Computed values

SevenNet-l3i5 (machine-learned potential) run on (010)-oriented La2OS2 surface in Cmc21, #36, slab thickness = 15.3 Å finished: E_surf = 0.77 J m-2
optB88-vdW run on (100)-oriented Cd2HgTe3 surface in Pmn21, #31, slab thickness = 4.6 Å (remark: doubtful: it includes the strain energy of another functional's geometry) finished: E_surf = 0.26 J m-2
PET-MAD-S 1.6 (machine-learned potential) run on SrInP in Pnma, (100) surface, 11.1 Å film finished: E_surf = 0.92 J m-2
r²SCAN run on (11-20)-oriented wurtzite InBi surface, slab thickness = 7.1 Å finished: E_surf = 0.29 J m-2
SG4 run on (110)-oriented Y3Au2Ga surface in P4/mmm, #123, slab thickness = 5.0 Å (remark: doubtful: it includes the strain energy of another functional's geometry) finished: E_surf = 1.20 J m-2
PET-OMAD-S (machine-learned potential) run on (001)-oriented Ta3Al2C surface in P4132, #213, slab thickness = 3.5 Å finished: E_surf = 2.99 J m-2
r²SCAN run on YPd2Si in P63/mmc, (10-10) surface, 3.7 Å film finished: E_surf = 1.77 J m-2
PET-OMAD-S (machine-learned potential) run on (001)-oriented Zr2ZnC surface in Cmcm, #63, slab thickness = 9.1 Å finished: E_surf = 1.65 J m-2